First-principles data

Q: What does DFT (PBEsol) give for the band of the twist of SiH2 bonded to C and Si (mixed with the rock of CH3 bonded to Si; one mode per cell) at the reacting site after the step SiH3CH3(g) → SiH2CH3* + H* (at an adatom and the nearest rest atom (bare Si and bare Si)) on clean Si(111)-2×2 with adatoms (A_cell = 1.5 nm²) (remark: the product may have lower forms)?
A: The harmonic wavenumber is 580 cm-1.

Q: What does ωB97X-D3(BJ) give for gaseous Ga(O)H (name: hydridooxogallium)?
A: The harmonic wavenumber (mode 1 of 4 in ascending order) is 521 cm-1, the harmonic wavenumber (mode 2 of 4 in ascending order) is 525 cm-1, the harmonic wavenumber (mode 3 of 4 in ascending order) is 980 cm-1 and the harmonic wavenumber (mode 4 of 4 in ascending order) is 2152 cm-1.

Task: estimate the DFT (PBEsol) result for the band of the bend of OH bonded to two Al (the highest in wavenumber of 3 such; 6 modes per cell) at the reacting site before the step O-H* + HfCl4 → O-HfCl3* + HCl on hydroxyl-covered (0001) face of alpha-Al2O3 with 15.3 bridged OH groups/nm² (A_cell = 1.4 nm²) (remark: such values missed their lab check in r2SCAN+rVV10).
Answer: harmonic wavenumber (intensity-weighted mean) 900 cm-1

Q: What does rev-vdW-DF2 give for the band of the Si-H stretch of SiH bonded to three Ge (one mode per cell) at the reacting site after the step Si-H* + Hf(NMe2)4 → Si-Hf(NMe2)3* + HNMe2 on H-passivated Si0.5Ge0.5(100)-2×1 surface with one H atom per dimer atom (A_cell = 1.2 nm²) (remark: one random arrangement of the alloy; the product may have lower forms)?
A: The harmonic wavenumber is 2047 cm-1.

Q: What does DFT (PBEsol) give for the carbon interstitial (C_i) in diamond-cubic germanium (at the measured lattice, charge +1, C2v symmetry, local vibrational mode: the highest of 2, mainly a stretch of Ge-C)?
A: The harmonic wavenumber (64-site cell, one k-point) is 719 cm-1.

Task: estimate the r2SCAN+rVV10 result for the band of the bend of OH bonded to Hf (mixed with the torsion of OH bonded to Hf; the lower in wavenumber of 2 such; one mode per cell) at the reacting site after the step Mo(CO)6 → Mo(CO)5* + CO on hydroxylated m-HfO2(-111) surface (OH coverage: 2.3 nm⁻² terminal, 2.3 nm⁻² bridging) (A_cell = 1.3 nm²) (remark: such values missed their lab check in r2SCAN+rVV10; the product may have lower forms; less sure, as it couples to atoms that were held).
Answer: harmonic wavenumber 711 cm-1 and harmonic wavenumber with D in place of H 556 cm-1

Task: estimate the r2SCAN meta-GGA result for silicon-site carbon (C_Si) in β-trisilicon tetranitride in P6_3/m (charge +1, Cs symmetry, local vibrational mode: the 2nd highest of 2).
Answer: harmonic wavenumber 1199 cm-1 and harmonic wavenumber (¹³C in place of ¹²C at the defect's C) 1172 cm-1

Q: What does PBEsol at r2SCAN's lattice give for a defect pair of a carbon-on-silicon antisite and a carbon interstitial (C_Si–C_i) in 4H-carborundum (4H polytype, charge +2, Cs symmetry, local vibrational mode: the highest of 5, shared by the defect's C and C)?
A: The harmonic wavenumber is 1409 cm-1.